| compound | symmetry | functional | result |
|---|---|---|---|
| Li4CrNbW2O12 | P1, no. 1 | r2SCAN+U shifted to the HSE06 gap | RI (long-wavelength limit) 2.23; high-frequency relative permittivity 4.95; refractive index n (λ = 589 nm) 2.31; zero-frequency electronic birefringence Δn(0) 0.036; birefringence at 589 nm 0.045; Abbe coefficient 20 |
| TbErAc2O6 | P21/c | r2SCAN shifted to the HSE06 gap | RI (long-wavelength limit) 1.99; high-frequency relative permittivity 3.96; refractive index n (λ = 589 nm) 2.02; zero-frequency electronic birefringence Δn(0) 0.032; birefringence at 589 nm 0.034; Abbe coefficient 43 |
| In2GaI3 | Immm, no. 71 | r2SCAN+rVV10 shifted to the HSE06 gap | RI (long-wavelength limit) 2.77; high-frequency relative permittivity 7.68; refractive index n (λ = 589 nm) 3.25; zero-frequency electronic birefringence Δn(0) 0.032; birefringence at 589 nm 0.056; optical absorption edge at 1 μm⁻¹ (direct transitions only) 1.67 eV |
| Cs3AsCl6 | P2_1/c, no. 14 | r2SCAN+rVV10 shifted to the HSE06 gap | RI (long-wavelength limit) 1.81; high-frequency relative permittivity 3.27; refractive index n (λ = 589 nm) 1.86; zero-frequency electronic birefringence Δn(0) 0.013; birefringence at 589 nm 0.015; Abbe coefficient 20 |
| C2H9N2O5PTi | P21/c | r2SCAN+U+rVV10 shifted to the HSE06 gap | RI (long-wavelength limit) 1.77; high-frequency relative permittivity 3.12; refractive index n (λ = 589 nm) 1.80; zero-frequency electronic birefringence Δn(0) 0.151; birefringence at 589 nm 0.173; Abbe coefficient 33 |
| Cs3AcO3 | Imma, no. 74 | r2SCAN+rVV10 shifted to the HSE06 gap | RI (long-wavelength limit) 1.89; high-frequency relative permittivity 3.56; refractive index n (λ = 589 nm) 1.94; zero-frequency electronic birefringence Δn(0) 0.023; birefringence at 589 nm 0.025; optical absorption edge at 1 μm⁻¹ (direct transitions only) 3.64 eV |
| Na6PbO5 | I4mm, no. 107 | r2SCAN shifted to the HSE06 gap | RI (long-wavelength limit) 1.80; high-frequency relative permittivity 3.24; refractive index n (λ = 589 nm) 1.88; zero-frequency electronic birefringence Δn(0) 0.035; birefringence at 589 nm 0.037; optical absorption edge at 1 μm⁻¹ (direct transitions only) 3.13 eV |
| AgH4F5 | I4_1/a, no. 88 | r2SCAN shifted to the HSE06 gap | RI (long-wavelength limit) 1.39; high-frequency relative permittivity 1.93; refractive index n (λ = 589 nm) 1.39; zero-frequency electronic birefringence Δn(0) 0.005; birefringence at 589 nm 0.005; Abbe coefficient 93 |
| BaTa2N4 | Cc, no. 9 | r2SCAN shifted to the HSE06 gap | RI (long-wavelength limit) 2.28; high-frequency relative permittivity 5.18; refractive index n (λ = 589 nm) 2.38; zero-frequency electronic birefringence Δn(0) 0.102; birefringence at 589 nm 0.110; Abbe coefficient 16 |
| M-samarium orthotantalate | - | r2SCAN shifted to the HSE06 gap | RI (long-wavelength limit) 2.04; high-frequency relative permittivity 4.15; refractive index n (λ = 589 nm) 2.07; zero-frequency electronic birefringence Δn(0) 0.081; birefringence at 589 nm 0.088; Abbe coefficient 43 |
| olivine-type NaSmGeO4 | - | r2SCAN shifted to the HSE06 gap | RI (long-wavelength limit) 1.73; high-frequency relative permittivity 2.99; refractive index n (λ = 589 nm) 1.75; zero-frequency electronic birefringence Δn(0) 0.029; birefringence at 589 nm 0.030; Abbe coefficient 48 |
| Na6BrCl5 | C2/m, no. 12 | r2SCAN shifted to the HSE06 gap | RI (long-wavelength limit) 1.60; high-frequency relative permittivity 2.57; refractive index n (λ = 589 nm) 1.62; zero-frequency electronic birefringence Δn(0) 0.000; birefringence at 589 nm 0.000; Abbe coefficient 46 |